BEEF-vdW on rescaled rev-vdW-DF2 geometries predicts that Ru-substituted tetragonal MoSi<sub>2</sub>(110) (one Mo site, 4.6 Å below the Mo/Si-terminated surface) (remark: the same calculation in rev-vdW-DF2 missed its lab check on pure metals) has a Ru_Mo defect formation energy with chemical potentials from solid Ru and solid Mo of 0.37 eV.

rev-vdW-DF2 gives H in place of one Ti atom 0.4 Å below the Si/Ti-terminated TiSi(210) surface (axes b < c < a, H sits at the side of the vacancy, whose formation is included) (remark: this method missed its lab check on pure metals) an E<sub>subst</sub>(H_Ti) relative to ½ H<sub>2</sub>(g) and Ti(s) of 1.96 eV and a segregation energy ΔE<sub>seg</sub> referenced to a like site 5.1 Å beneath the surface (negative values favour this site) of -1.23 eV.

r2SCAN+rVV10 on rescaled rev-vdW-DF2 geometries gives the Rh_Zr defect 1.1 Å beneath the Si-terminated (021) surface of ZrSi<sub>2</sub> (c shortest, b longest axis (c < a < b)) (remark: the same calculation in rev-vdW-DF2 missed its lab check on pure metals) a Rh_Zr defect formation energy with chemical potentials from solid Rh and solid Zr of 1.13 eV and a segregation energy ΔE<sub>seg</sub> referenced to a like site 4.6 Å beneath the surface (negative values favour this site) of -1.50 eV.

RPBE on rescaled rev-vdW-DF2 geometries gives Nb in place of one Ni atom in the top plane of the Ni-terminated δ-Ni2Si(100) surface (axes b < a < c) (remark: the same calculation in rev-vdW-DF2 missed its lab check on pure metals; the clean slab may be magnetic) a substitution energy of Nb for Ni relative to solid Nb and ferromagnetic bulk Ni of 1.06 eV.